First-principles data

Q: What does HSE give for a defect pair of tungsten at the hafnium position and hydrogen in an interstitial position in monoclinic HfO2 [P2_1/c] (net magnetization 0 μB (q = +3), 1 μB (q = +2)) (remark: the pair isn't bound at some charges; the host also self-traps holes; such energies were too low in their lab check)?
A: The vertical emission energy if radiative (hole capture at charge +2) is 1.72 eV and the vertical photoionization energy (hole release from charge +3) is 3.56 eV.